Simulation summary

Within HSE06, WFe2ScN in P4/mmm, tetragonal is found to have a density of states within about 0.4 eV of the Fermi level of 0.359 states/eV per atom, a spin polarisation near the Fermi level of -9.57 % and a largest spin moment on one atom of 2.828 μB. Within HISS, B8 aluminum arsenide (remark: doubtful) is found to have a density of states within about 0.4 eV of the Fermi level of 0.136 states/eV per atom.